Calculated properties

1. Co(0001) (clean surface), surface Co atom (bonded to 9 Co, and to C of the adsorbate; level with the adsorbate-free surface's top heavy atom; one of 3 alike) beside the adsorbed product of the step SiMe3* → SiMe2* + Me* (earlier: SiMe3(NMe2) dissociates at its bond to NMe2), at a coverage of 1.19/nm²: r2SCAN ΔSCF on r2SCAN+rVV10 geometries (remark: its lab check passed, but had no case like this; the product may have lower forms; about the mean of a spin-split line) XPS chemical shift of Co 2p3/2 from the substrate component -0.08 eV, Co 2p3/2 core-level shift excluding final-state screening, relative to the same line of the substrate -0.12 eV, relaxation contribution to the Co 2p3/2 chemical shift with respect to the substrate peak 0.04 eV
2. (111)-oriented CoSi2 with a bare surface ending in the atomic planes Si, Co, Si, surface Co atom (bonded to H and 7 Si; 0.6 Å below the adsorbate-free surface's top heavy atom) beside reacted H2Se (split into HSe (on Co and Si) and H (on Co)), at a coverage of 0.91/nm²: r2SCAN ΔSCF on r2SCAN+rVV10 geometries (remark: its lab check passed, but had no case like this; other products may be lower) XPS chemical shift of Co 2p3/2 from the substrate component 0.02 eV, Co 2p3/2 core-level shift excluding final-state screening, relative to the same line of the substrate 0.10 eV, relaxation contribution to the Co 2p3/2 chemical shift with respect to the substrate peak -0.08 eV